aqueous-phase [Hg(NH3)3(H2O)2]2+, trigonal-bipyramidal geometry, singlet state by ωB97M-V/SMD//B3LYP-D4 with no outer waters => intrinsic atomic orbital charge on Hg 1.42 e, mean intrinsic atomic orbital charge per ammonia ligand 0.18 e, mean intrinsic atomic orbital charge per water ligand 0.03 e, intrinsic atomic orbital charge on the most positive H 0.421 e